Simulation summary

crystal; symmetry; case; functional; remark; surface energy [J/m2]
monoclinic thallium sulfide Tl2S3; Cc; (1 1 0) surface; r²SCAN+rVV10; -; 0.35
rhombohedral hafnium indium nitride Hf6InN; R-3; (21-31) surface; r2SCAN; -; 1.87
ZrTi2; P6/mmm; (21-31) surface; r2SCAN; -; 2.01
tetragonal lithium indium aluminum sulfide Li2InAlS4; I-4; (1 1 0) surface; r2SCAN; -; 0.63
tetragonal barium aluminum hydride BaAl2H8; P4/mnc; (2 0 1) surface; r2SCAN; -; 0.20
rhombohedral AsSb3Te3; R3m; (0001) surface; r2SCAN; -; 0.08
orthorhombic titanium ruthenium oxide TiRuO4; Cmmm; (0 1 0) surface; r2SCAN; -; 0.88
tetragonal B2Co5Si; I4/mcm; (1 0 3) surface; r2SCAN; -; 2.48
AsF5; P63/mmc; (0001) surface; r²SCAN+rVV10; -; 0.15
tetragonal Li2PtIn8 intermetallic; P4/mmm; (1 1 3) surface; r2SCAN; -; 0.53
triclinic AlN7O2RaSi5; P1; (0 0 1) surface; r2SCAN; may be polar; 2.47
KBi5S8; C2/m; (001) surface; r2SCAN; -; 0.20
trigonal TiRu3Be8 intermetallic; P3m1; (0001) surface; r2SCAN; -; 2.51
orthorhombic Mn3Fe5 intermetallic; Cmmm; (1 3 0) surface; r2SCAN; -; 2.19
tetragonal barium gold antimonide BaAu3Sb; P4/nmm; (2 1 0) surface; r2SCAN; perhaps lowered by a distortion; 0.50
monoclinic Fe8Co2Cu intermetallic; C2/m; (6 0 1) surface; r2SCAN; -; 2.46
tetragonal Ba3O5Si; I4/mcm; (3 0 1) surface; r2SCAN; may be polar; 0.89
Sc2TeSe2; C2/m; (001) surface; r2SCAN; -; 0.52
trigonal Ba2H3I; P-3m1; (10-11) surface; r²SCAN+rVV10; -; 0.43
monoclinic hafnium cobalt arsenide Hf2CoAs; P21/m; (1 1 1) surface; r2SCAN; -; 1.61
orthorhombic AlCNSi; Pca21; (0 1 0) surface; r2SCAN; -; 2.31
Cu2Au5; I4/mmm; (107) surface; r2SCAN; -; 1.01
monoclinic GdFeAl4 intermetallic; P21/m; (0 1 1) surface; r2SCAN; -; 1.47
half-Heusler PdSnZr; -; (2 1 0) surface; r2SCAN; -; 1.85